Simulation summary

[r2SCAN+rVV10] Cs₂Au₃Sb₄ in Fmmm: V/N = 34.0 Å³ per atom
[r2SCAN+U] Mo₂O₃F in Cmcm: V/N = 12.3 Å³ per atom